DFT results

Formula	Symmetry	Case	Functional	Remark	Result
amorphous WO3 with 4.1 OH/nm² (model of the native oxide on W)	-	reaction Ru(tmm)(CO)3 → C7H5O3Ru* + H* (by C-H scission; Ru(tmm)(CO)3 = tricarbonyl(trimethylenemethane)ruthenium), 1.46 nm² cell	r2SCAN+rVV10	one patch of a glass that a learned potential made	length of the new H-O bond in the product 0.98 Å; length of the new C-W bond in the product 2.13 Å
alpha-quartz SiO2	P3_221	Mg(Si) center, net spin 1 μB at charge +1 and 0 μB at charge 0	HSE06 hybrid DFT	it has rearranged away from the named sites; the same atoms are lower as another defect; such energies were too low in their lab check	vertical emission energy if radiative (electron capture at charge +1) 4.97 eV; vertical photoionization energy (electron release from charge 0) 7.76 eV; vertical emission energy if radiative (hole capture at charge 0) 0.06 eV; vertical photoionization energy (hole release from charge +1) 2.85 eV
diamond (C)	-	Sc(C) center, in its lowest form at each charge	HSE06 hybrid DFT	-	transition level above the valence band top at a hydrostatic volume change of -1.5% (0/-1) 2.085 eV; transition level above the valence band top at a hydrostatic volume change of +1.5% (0/-1) 2.014 eV; transition level above the valence band top at -2% biaxial strain in the (001) plane in the most favourable orientation (0/-1) 2.030 eV; transition level above the valence band top at +2% biaxial strain in the (001) plane in the most favourable orientation (0/-1) 1.802 eV; transition level above the valence band top at -1% strain under uniaxial stress along [110] in the most favourable orientation (0/-1) 2.114 eV; transition level above the valence band top at +1% strain under uniaxial stress along [110] in the most favourable orientation (0/-1) 2.101 eV
N vacancy near the pseudomorphic Al0.25Ga0.75N/GaN(0001) interface	-	3.6 Å into the GaN from interface 2, the N face, (000-1), of GaN against Al0.25Ga0.75N, at a site bonded to 4 Ga	HSE06 hybrid DFT	one site in one model	net spin moment (charge state -1) 0.00 μB; shortest distance across the vacancy, Ga-Ga (charge state -1) 2.67 Å
H_i in low-density a-InGaZnO4 (ρ = 4.75 g/cm³)	-	charge +1, as a hydroxyl whose O is bonded to Zn at 2.01 Å, Ga at 2.15 Å, In at 2.30 Å, with the next O 1.84 Å from H	r2SCAN meta-GGA	a learned potential made the glass; this method's wavenumbers just missed their lab check	harmonic O-H stretch wavenumber 3219 cm-1; O-H bond length 0.993 Å; Bader charge of H 0.61 e
monoclinic HfO2	P2_1/c	N(i) center, net spin 0 μB at charge +3 and 1 μB at charge +2	DD-r2SCAN	such values missed their lab check	emission width at 0 K (electron capture at charge +3) 0.62 eV
a-InGaO (In:Ga = 1:1)	-	Ga atom (neighbours O at 1.89, 1.89, 1.93 and 1.97 Å; H at 1.65 Å; nearest metal Ga at 3.00 Å; 1.65 Å from the defect) at interstitial H (charge -1; as H on metal; nearest metals Ga at 1.7 Å, Ga at 2.2 Å, In at 2.3 Å, In at 2.9 Å and Ga at 3.1 Å)	LAK on r2SCAN geometries	such values missed their lab check; a learned potential made the glass; usually not the lowest form at this charge; includes a lasting rearrangement of the glass	quadrupole coupling C_Q of ⁷¹Ga 23.6 MHz; field-gradient asymmetry η 0.46
wurtzite-type AlN with magnesium substituted on 25% and titanium on 25% of the cation sites	-	stress-free, one quasi-random Al24Mg12Ti12N48 cell	r2SCAN+rVV10	-	volume per cation site 22.64 Å³; c/a ratio 1.551; mean internal parameter u 0.3900
a-InGaZnO (In:Ga:Zn = 3:1:2)	-	O atom (bonded to 1 In and 3 Zn; 3.35 Å from the defect) at an O vacancy (charge +2; the missing O was bonded to 3 In and 1 Zn; nearest metals Zn at 1.9 Å, In at 1.9 Å, In at 2.6 Å, In at 2.9 Å and In at 3.0 Å)	r2SCAN meta-GGA	not checked against measurements; a learned potential made the glass; without the cell's charged background, about 0.2 eV higher per unit of positive charge; with the core hole its sign may differ	initial-state O 1s binding-energy shift (relative to its element's mean in the defect-free film) -0.22 eV; initial-state O 1s binding-energy shift (relative to the same atom without the defect) -0.45 eV
amorphous In-Ga-Zn oxide (In:Ga:Zn = 3:1:1)	-	O atom (bonded to 4 In; 3.53 Å from the defect) at interstitial H (charge +1; as a hydroxyl; nearest metals In at 2.6 Å, In at 2.7 Å, Zn at 2.9 Å, In at 2.9 Å and In at 3.1 Å)	LAK on r2SCAN geometries	such values missed their lab check; a learned potential made the glass; the sign means little, as η is near 1	quadrupole coupling C_Q of ¹⁷O -2.32 MHz
MgGa2	Pbam	r2SCAN structure, axes c < a < b	r2SCAN + spin-orbit coupling + Boltzmann transport with a constant relaxation time	the same calculation in r2SCAN missed its lab check on Hall coefficients for a constant mean free path; so anisotropic that a polycrystal's value can lie far from the mean	ordinary weak-field Hall coefficient at 295 K (negative if electron-like) (field along a) 1.45 ×10⁻¹⁰ m³/C; ordinary weak-field Hall coefficient at 295 K (negative if electron-like) (field along b) -0.153 ×10⁻¹⁰ m³/C; ordinary weak-field Hall coefficient at 295 K (negative if electron-like) (field along c) 8.34 ×10⁻¹⁰ m³/C; ordinary weak-field Hall coefficient at 295 K (negative if electron-like) (averaged over directions) 3.21 ×10⁻¹⁰ m³/C
regular Si atom (as a self-trapping site) near the interface of monoclinic HfO2(001) on amorphous SiO2	-	0.6 Å into the amorphous SiO2 from interface 1, at a site bonded to 4 O	TASK	one site in one model; shallow levels aren't counted; includes a wider rearrangement of the stack; the carrier is trapped on other atoms nearby	stable charge with the Fermi level at the VBM of monoclinic HfO2 2 e; stable charge with the Fermi level at the CBM of monoclinic HfO2 -2 e
InMe3 adsorbed on bare Co(0001)	-	coverage 1.19 per nm², reacted: split into InCH3 (on Co) and 2 × CH3 (on Co), 2 In-C bonds opened	r2SCAN+rVV10	-	shortest bond from adsorbate In to surface Co 2.52 Å; shortest bond from adsorbate C to surface Co 2.14 Å
interstitial Au in a-Si:H with 10 at.% H	-	charge -1, Fermi level at mid-gap, mean over cells' lowest sites	HSE06 on r2SCAN geometries	not checked against measurements; a learned potential made the glass	solution energy (against a free Au atom) -3.24 eV
vacancy-compensated Ga-doped Pca2₁ Hf0.5Zr0.5O2, Ga on 6.25% of cation sites and vacancies on 1.56% of O sites	-	(111) film at +1% biaxial strain, one quasi-random Hf15Zr15Ga2O63 cell	r2SCAN+rVV10	-	density 8.003 g/cm³; effective polar phonon frequency 288 cm-1
YZnSn2	P4/nmm	r2SCAN structure	LAK + Boltzmann transport with a constant relaxation time	the same calculation in r2SCAN missed its lab check on Hall coefficients for a constant mean free path	ordinary weak-field Hall coefficient at 295 K (negative if electron-like) (field along a) 1.07 ×10⁻¹⁰ m³/C; ordinary weak-field Hall coefficient at 295 K (negative if electron-like) (field along c) 1.11 ×10⁻¹⁰ m³/C; ordinary weak-field Hall coefficient at 295 K (negative if electron-like) (averaged over directions) 1.08 ×10⁻¹⁰ m³/C
ligand redistribution GeCl4(g) + Al(CH3)3(g) → GeCl3CH3(g) + Al(CH3)2Cl(g)	-	-	PW6B95-D3(BJ)//ωB97X-D3(BJ)	not checked against measurements	activation enthalpy at 298 K (from separated reactants, singlet path) 39.1 kJ/mol
single Al atom on freestanding 1H-phase MoS2 monolayer with two S vacancies on opposite faces at nearest sites	-	-	HSE06+rVV10 on r2SCAN+rVV10 geometries	the same calculation in r2SCAN+rVV10 missed its lab check	binding energy (at its deepest site, against the free atom, positive if bound) 2.92 eV; energy relative to the free atom (at the transition state for passing through) -0.56 eV; energy relative to an adatom on the pristine sheet (at its deepest site) -1.24 eV; energy relative to an adatom on the pristine sheet (at the transition state for passing through) 1.12 eV
one W atom on free-standing monolayer 1H-MoTe2 with one Te vacancy in the upper face	-	-	rev-vdW-DF2 on r2SCAN+rVV10 geometries	the same calculation in r2SCAN+rVV10 missed its lab check	binding energy (at its deepest site, against the free atom, positive if bound) 6.60 eV; energy relative to the free atom (at the transition state for passing through) -1.62 eV; energy relative to an adatom on the pristine sheet (at its deepest site) -4.85 eV; energy relative to an adatom on the pristine sheet (at the transition state for passing through) 0.14 eV
TiO2 in the rutile structure with Ti partially replaced by Be and Ta (1 and 2, respectively, in 16 formula units)	-	lowest arrangement found, stress-free, space group Cm	r2SCAN+rVV10	not checked against measurements; the rutile cell is partly reconstructed; the rutile cell can't hold a distortion that may lower it	largest displacement of O from its ideal site 0.25 Å
Cu2O	Pn-3m	H(i)–V(O) center, charge +1, D2d but nearly Td symmetry, local vibrational mode: the highest of 2, 2-fold degenerate	r2SCAN meta-GGA	the H fills the vacancy	share of the mode's kinetic energy (on the defect's H) 0.99
a-InZnO (In:Zn = 1:2)	-	In atom (bonded to 5 O at 2.09 to 2.24 Å), defect-free, quenched sample 1	r2SCAN with semicore states	such values missed their lab check, which had only other elements; a learned potential made the glass	quadrupole coupling C_Q of ¹¹⁵In 234 MHz
the reaction cyclo[C(CH2CH3)CH2CHCHCHCH]* → PhEt* + H* on Ru(10-15)	-	PhEt: ethylbenzene	RPBE//rev-vdW-DF2	not checked against measurements	reaction energy (each species adsorbed separately) -0.41 eV
gas-phase dissociative electron attachment e⁻ + Hf(NMe2)2(OMe) → Hf(NMe2)(OMe)⁻ + NMe2	-	-	PBE0-D3(BJ)//ωB97X-D3(BJ)	not checked against measurements	thermochemical threshold energy at 0 K 3.57 eV